At the HSE06 on r²SCAN geometries level, an O atom (bonded to 3 In and 1 Zn; 2.36 Å from the defect) at interstitial H (charge -1; as a hydroxyl; nearest metals Ga at 2.4 Å, In at 2.5 Å, Zn at 2.6 Å, In at 2.7 Å and Zn at 2.7 Å) in amorphous InGaZnO4 generated with a cooling rate of 270 K/ps (remark: such values missed their lab check; a learned potential made the glass; it may ionize in a larger cell; metals trap two of the electrons, and in HSE06 such forms are almost never as stable as charge +1; includes a lasting rearrangement of the glass) shows a quadrupole coupling C_Q of ¹⁷O of 1.53 MHz.